Calculated properties

Crystal  Symmetry  Case  Method  Remark  Result
elementary step Si3H8* → SiH3SiHSiH3* + H* on the Si termination of tetragonal MoSi2(112) at 6.5 nm⁻² Br precoverage  -  1.24 nm² cell  r²SCAN+rVV10//rev-vdW-DF2  the same calculation in rev-vdW-DF2 missed its lab check on clean surfaces' barriers; the surface itself rearranges; the layer has a lower arrangement that the search missed; the layer rearranges into a higher form than its reference, and a lower one may exist  activation barrier from the adsorbed reactant 1.20 eV
α-Al2O3  R-3c, rhombohedral  complex formed by a Hf-for-Al substitution and an Y-for-Al substitution, charge 0, spin 1/2, about C3 symmetry, nucleus: Hf with 6 O at 2.04 to 2.14 Å, part of the defect and with the most spin  DD-PBE0 on HSE06 geometries  hardly checked against measurements for such a metal; the orbital term is left out, and may be large; the isotropic part lacks core polarization  isotropic ¹⁷⁷Hf hyperfine coupling a 25.0 MHz; axial ¹⁷⁷Hf hyperfine coupling b (A∥ = a + 2b) 7.77 MHz
OH-terminated amorphous InGaZnO4 (6.9 OH nm⁻²)  -  N atom (in C6H18N3Ta; bonded to 2 C and Ta; N-C 1.45 Å, N-Ta 1.99 Å; one of 2 alike) of the adsorbed product of the step O-H* + O-Ta(NMe2)4* → (O)2Ta(NMe2)3* + HNMe2 (earlier: Ta(NMe2)5 binds at O-H and loses NMe2 as HNMe2), coverage 0.86 per nm²  HSE06 ΔSCF on r²SCAN+rVV10 geometries  not checked against measurements; one small patch, and a learned potential made the glass; the surface is metastable, as it has a lower form; the product may have lower forms  core-level N 1s binding-energy shift (relative to N bonded to 2 C and Ta in gaseous Ta(NMe2)5, a mean over 5 such atoms) 0.48 eV
non-crystalline In-Zn oxide of metal composition In:Zn = 1:1  -  O atom (of a hydroxyl; neighbours In at 2.08 Å (which has 5 O), In at 2.29 Å (6 O), In at 2.44 Å (6 O); H at 0.971 Å; 0.97 Å from the defect) at interstitial H (charge -1; as a hydroxyl; nearest metals In at 2.6 Å, In at 2.7 Å, In at 3.2 Å, In at 3.2 Å and In at 3.4 Å)  DFT-r2SCAN  such values missed their lab check; a learned potential made the glass; it may ionize in a larger cell; metals trap two of the electrons, and in HSE06 such forms are almost never as stable as charge +1  quadrupole coupling C_Q of ¹⁷O -5.76 MHz; field-gradient asymmetry η 0.38
the aqueous cleavage of the Mo-O bond of MoO2(OH)-OMoO2OH (a cluster model of MoO3) by NH2OH (by its O)  -  3 further explicit waters, etchant at 1 mol/L, a path on which the metal first binds the new group  ωB97M-V/C-PCM//B3LYP-D4  this method missed its lab check; the change with temperature is unreliable; the metal has fewer neighbors than in many solids, so may react far more easily than its film; the metal may hold too few waters; ωB97M-V's barriers on metals are below measured ones; forms with a further bridge, which can be much lower, were left out  log10 of the Eyring rate per bond in s⁻¹ (80 °C, 1 mol/L of etchant) 6.6
CH3 on Ru(10-15) at an initial Cp coverage of 1.8 nm⁻²  -  1.69 nm² cell  rev-vdW-DF2  this method missed its lab check on clean surfaces  adsorption energy (negative if bound) -2.68 eV
Ta2C  P-3m1, trigonal  Ti solute, rich limits set by the pure elements or spontaneous vacancies, ignoring other compounds  DFT-r2SCAN  not checked against measurements; a lower, disordered structure isn't counted; this route is in doubt  equilibrium activation energy of diffusion as an interstitial, from its most stable site (Ta-rich) 9.54 eV; equilibrium activation energy of diffusion as an interstitial, from its most stable site (C-rich) 10.64 eV
amorphous In-Ga-Zn oxide (In:Ga:Zn = 1:2:1)  -  Ga atom (bonded to 4 O; 3.79 Å from the defect) at an O vacancy with one H 2.4 Å away (charge -1; as H on metal; the missing O was bonded to 3 Ga; the metals nearest to the vacant site are Ga at 1.4 Å, Zn at 2.0 Å, Ga at 2.3 Å, Zn at 3.0 Å and Ga at 3.2 Å)  HSE06 on r²SCAN geometries  such values missed their lab check; a learned potential made the glass; metals trap two of the electrons, and in HSE06 such forms are almost never as stable as charge +1; the sign means little, as η is near 1  quadrupole coupling C_Q of ⁷¹Ga -10.7 MHz
Al3Ti  I4/mmm  free-standing 1.37 nm thick (112) film, D022 structure, 6 atomic layers, 300 K, current along [1-10]  RPBE on rescaled r²SCAN geometries  not checked against measurements; functionals differ widely on its moments  ballistic conductance per width (Fermi level shifted by -0.2 eV) 7.07 G₀/nm; ballistic conductance per width (Fermi level shifted by -0.1 eV) 6.29 G₀/nm; ballistic conductance per width (Fermi level shifted by +0.1 eV) 6.14 G₀/nm; ballistic conductance per width (Fermi level shifted by +0.2 eV) 4.98 G₀/nm
4H-SiC  P63mc, hexagonal  Ru-for-Si substitution, 4H polytype, hexagonal (h) Si site, charge +1, 1 unpaired electron, no free-carrier scattering, 1e20 defects/cm³  r²SCAN + T-matrix and Boltzmann transport  this method missed its lab check on dopants that give free carriers; the defect's scattering is probably a little low; leaves out scattering by the defect's spin or reorientation; rough, as its electronic state depends on the k-points; sensitive to a small gap between the defect's levels  mean phonon-defect scattering rate from the force-constant change alone (2 THz) 0.093 ns⁻¹; mean phonon-defect scattering rate from the force-constant change alone (3 THz) 0.49 ns⁻¹; mean phonon-defect scattering rate from the force-constant change alone (4 THz) 1.6 ns⁻¹; mean phonon-defect scattering rate from the force-constant change alone (6 THz) 19 ns⁻¹; mean phonon-defect scattering rate from the force-constant change alone (8 THz) 110 ns⁻¹; mean phonon-defect scattering rate from the force-constant change alone (12 THz) 63 ns⁻¹
SiHI2/RhSi(011) (MnP-type, b < a < c setting, Si-terminated) with 8.8 Cl/nm² preadsorbed  -  1.58 nm² cell  rev-vdW-DF2  this method missed its lab check on clean surfaces; an adsorbed state may be short-lived  change in adsorption energy from the clean surface (positive if weaker) 0.61 eV
hydroxylated wurtzite ZnO(0001) surface with 5.6 OH per nm² in bridge sites  -  surface Zn atom (bonded to 3 O, and to N of the adsorbate; 1.2 Å below the adsorbate-free surface's top heavy atom) beside intact adsorbed SiMe3(NMe2), coverage 0.92 per nm²  r²SCAN ΔSCF on r²SCAN+rVV10 geometries  its lab check passed, but had no case like this; the slab has an unscreened polarization field; a bond of the surface opens  final-state (screening) part of the Zn 2p3/2 shift (relative to the substrate's own line) 0.05 eV
amorphous Ga-Zn oxide (Ga:Zn = 5:1)  -  Ga atom (bonded to 5 O; to 4 O without the defect; 3.33 Å from the defect) at interstitial H (charge -1; as a hydroxyl; nearest metals Zn at 2.5 Å, Ga at 2.5 Å, Ga at 2.5 Å, Ga at 2.6 Å and Ga at 2.8 Å)  LAK on r²SCAN geometries  such values missed their lab check; a learned potential made the glass; metals trap two of the electrons; includes a lasting rearrangement of the glass  quadrupole coupling C_Q of ⁷¹Ga 8.6 MHz
SiI2* dissociation to SiI* + I* on the Ti5Si3(0001) surface exposing both Si and Ti  -  -  harmonic transition-state theory on r²SCAN+rVV10//rev-vdW-DF2  the same calculation in rev-vdW-DF2 missed its lab check on barriers; run without spin, with rev-vdW-DF2's change with spin added; the program warned about an electronic state; further bonds break past the saddle  log10 of the forward rate constant in s⁻¹ (200 °C) 1.2; log10 of the forward rate constant in s⁻¹ (300 °C) 3.2; log10 of the forward rate constant in s⁻¹ (400 °C) 4.6; log10 of the backward rate constant in s⁻¹ (300 °C, per site at unit coverages) -5.8; log10 of the reaction probability per collision from the gas (300 °C) 0.0
α-cristobalite SiO2(101) with a single-silanol density of 4.9 nm⁻²  -  band of the Si-O stretch of O bonded to Hf and Si (mixed with the Hf-O stretch of O bonded to Hf and Si; one mode per cell) at the reacting site after the step O-Hf(C5H5)(NMe2)(OH)* + H2O → O-Hf(C5H5)(OH)2* + HNMe2 (earlier: HfCp(NMe2)3 binds at O-H and loses NMe2 as HNMe2, then H2O replaces the grafted group's NMe2 with OH, releasing HNMe2), 1.6 nm² cell  rev-vdW-DF2  not checked against measurements; the product may have lower forms  infrared intensity (per cell, field normal to the surface) 300 km/mol
a-HfO2 (6.7 OH/nm²)  -  band of the symmetric Mo-O stretch of O bonded to Hf and Mo (mixed with the bend of OH bonded to two Hf; 2 modes per cell) at the reacting site after the step O-H* + MoO2Cl2 → O-MoO2Cl* + HCl, 1.2 nm² cell  r²SCAN+rVV10  not checked against measurements; one small patch, and a learned potential made the glass; the product may have lower forms  infrared intensity (per cell, field normal to the surface) 130 km/mol
In2O3 in the amorphous phase  -  O atom (bonded to 4 In; 3.98 Å from the defect) at an O vacancy holding one H (charge +1; as H on metal; the missing O was bonded to 4 In; nearest metals In at 2.1 Å, In at 2.1 Å, In at 2.4 Å, In at 2.5 Å and In at 3.5 Å)  HSE06 on r²SCAN geometries  such values missed their lab check; a learned potential made the glass  quadrupole coupling C_Q of ¹⁷O -2.25 MHz
GeTe  R3m  polar rhombohedral structure, in biaxial tension in (0001), equal strains in the plane, free along its normal  DFT-r2SCAN  past the first instability in r2SCAN  distance between the Ge-Te neighbours that the load stretches most (at 15% biaxial strain) 3.139 Å; distance between the Ge-Te neighbours that the load stretches most (at 16% biaxial strain) 3.159 Å
pyridine adsorbed on GaN(0001), with H on three in four of the top Ga atoms  -  coverage 0.95 per nm², intact  r²SCAN+rVV10  not checked against measurements; the slab has an unscreened polarization field; at best metastable, as a reacted form is lower in r2SCAN+rVV10; a bond of the surface opens  adsorption energy (negative if bound) -1.71 eV
(100) silicon with a 2×1 dimer reconstruction and every dimer atom singly F-terminated  -  etch step (*Si)2SiF2 + Br2(g) → (*Si)SiBrF2 + *SiBr (Br2 breaking the Si-Si back bond; once the site has reacted with 1 F2), 1.18 nm² cell  transition-state theory on r²SCAN+rVV10  this method missed its lab check on barriers; a lower path may exist  log10 of the rate of crossing the barrier in s⁻¹ (from the gas at 1 Torr, per free site, 25 °C) -5.1; log10 of the rate of crossing the barrier in s⁻¹ (from the gas at 1 Torr, per free site, 250 °C) -2.1; log10 of the rate of crossing the barrier in s⁻¹ (from the gas at 1 Torr, per free site, 600 °C) -0.4; log10 of the rate constant of crossing the barrier in s⁻¹ (from the adsorbed state, 25 °C) 1.4; log10 of the rate constant of crossing the barrier in s⁻¹ (from the adsorbed state, 250 °C) 5.9; log10 of the rate constant of crossing the barrier in s⁻¹ (from the adsorbed state, 600 °C) 8.4
vapor-phase conversion of SnCl4 to Sn((CH3)3CNH)Cl3 by protonolysis with (CH3)3CNH2 (byproduct HCl)  -  -  ωB97X-D3(BJ)  -  Sn-N distance (new bond in the first product) 1.98 Å; Sn-N Mayer bond order (new bond in the first product) 1.02; Hirshfeld charge on the Sn in the first product 0.57 e; H-Cl distance (new bond in the second product) 1.28 Å; H-Cl Mayer bond order (new bond in the second product) 0.99
(10-10)-oriented LaCl3 surface  -  reaction La(NH2)2* + Cl* + NH3(g) → La(NH2)3* + HCl(g) at a top La atom (originally bonded to 8 Cl), 1.96 nm² cell  r²SCAN+rVV10  not checked against measurements; a state may be metastable  reaction energy of the ligand's uptake 1.79 eV
rock salt MgO  -  complex formed by a Sc-for-Mg substitution and a H interstitial defect, in its lowest form at each charge  DFT-r2SCAN  not checked against measurements  isotropic principal value of the elastic dipole (positive if it expands the crystal) (charge 0) 11.7 eV
pristine CoSi2(111) terminated by a complete Si–Co–Si triple layer  -  surface Si atom (bonded to 3 Co and Si, and to I and Ti of the adsorbate; level with the adsorbate-free surface's top heavy atom) beside intact adsorbed TiI4, coverage 0.91 per nm²  RPBE ΔSCF on r²SCAN+rVV10 geometries  its lab check passed, but had no case like this; partly dissociated, with a bond stretched by over 18%; at best metastable, as a reacted form is lower  core-level Si 2p3/2 binding energy (from the Fermi level, calibrated to one measured line) 99.29 eV; core-level Si 2p3/2 binding-energy shift (relative to the substrate's own line) -0.21 eV